* hexagonal trisodium antimonide [P6_3/mmc]: r2SCAN+rVV10 elastic shear modulus 14.4 GPa, modulus of elasticity in tension 35.5 GPa, lateral contraction ratio ν 0.23, ρ 2.75 g/cm3, bulk modulus (K) 21.8 GPa, elastic anisotropy index Aᵁ 0.69; vs lab value: density 2.67 g/cm³ (hexagonal, calculated from crystal structure)